## amorphous InGaZnO4 (cooled at 3 K/ps), O atom (bonded to 2 In, 1 Ga and 1 Zn; 3.26 Å from the defect) at an O vacancy (charge 0; the missing O was bonded to 1 In, 1 Ga and 2 Zn; nearest metals In at 1.5 Å, Ga at 1.8 Å, Zn at 2.2 Å, Zn at 2.7 Å and Ga at 3.5 Å)
LAK on r2SCAN geometries results
remark: such values missed their lab check; a learned potential made the glass; includes a lasting rearrangement of the glass
¹⁷O quadrupole coupling C_Q (eQV_zz/h): 1.39 MHz

## SiOCH, modeled as methylated amorphous SiO$_2$ with 2.8 Si-CH$_3$ and 1.4 OH per nm², (1,3-cyclohexadiene)(p-cymene)ruthenium adsorbed on a full inhibitor layer of acetic acid (bound by AcOH + OH* → C2H3O2* + H2O; 0.7 per nm²), in-plane cell area 1.45 nm², pressure of the gas 10 Pa
transition-state theory on rev-vdW-DF2//r2SCAN+rVV10 results
remark: not checked against measurements; one patch of a glass that a learned potential made; the slab may have a lower form; with estimated vibrations
log10 of the equilibrium site occupancy (fraction of sites) by the intact molecule at 250 °C, neglecting reactions: -9.2

## Cl-covered Si(001)-2×1, reaction H(g) + Cl* → HCl(g) (abstraction by a radical) at a surface Si atom, 2.36 nm² cell
RPBE//r2SCAN+rVV10 results
remark: r2SCAN+rVV10 missed its lab check on barriers
activation energy with respect to the adsorbed reactant: 0.18 eV
apparent barrier referenced to separated reactants: 0.26 eV
reverse reaction barrier relative to the adsorbed product state: 0.94 eV
E$_a$,overall incl. desorption (largest energy increase from any state to a later one): 0.26 eV

## amorphous HfO2 with 6.7 OH per nm², reaction O-H* + Hf(OtBu)4 → O-Hf(OtBu)3* + tBuOH (Hf(OtBu)4 = tetrakis(tert-butoxo)hafnium) at a full inhibitor layer of butylphosphonic acid (bound by BuPO3H2 + OH* → PC4H10O3* + H2O; 3.3 per nm²), less one molecule per cell,, 1.19 nm² cell
r2SCAN+rVV10 results
remark: not checked against measurements; a surface atom is drawn up, over an unknown barrier; an unconfirmed saddle; one patch of a glass that a learned potential made
transition-state energy referenced to the reactants at infinite separation: -0.27 eV
shift of the transition-state energy by the inhibitor, inhibited less uninhibited surface, each at its best site: 1.80 eV

## the reaction Ru(cyclo[C(C(CH3)2)CHCHC(CH3)CHCH])(tmm)* → Ru(tmm)* + cyclo[C(C(CH3)2)CHCHC(CH3)CHCH]* on Ru(0001), tmm: trimethylenemethane
RPBE//rev-vdW-DF2 results
E$_a$ from the adsorbed reactant: 1.05 eV

## ferroelectric TaLiO$_3$, lithium-site titanium
DD-RSH-CAM results
remark: less sure for a partly filled d or f shell; a charge may not be stable; this method missed its lab check
(+1/0) level relative to the valence band maximum: 5.97 eV
donor ionization energy (+1/0): 0.65 eV
acceptor ionization energy (0/-1): 6.09 eV
(0/-1) level's depth below the conduction band minimum: 0.53 eV

## aqueous Si(OSiH$_3$)$_2$(OH)-OH + HF$_2$⁻ reaction (Si–O cleavage, SiO$_2$ cluster model), plus 3 explicit H2O, etchant conc. 1 M, proceeding associatively
LC-ωPBE-D3(BJ)/SMD//B3LYP-D4 results
remark: this method missed its lab check
overall free-energy barrier ΔG‡ (25 °C, largest climb from the reactants or any earlier minimum): 58.3 kJ mol⁻¹
log10 of the Eyring rate constant per bond (s⁻¹) at 25 °C and 1 M etchant: 2.6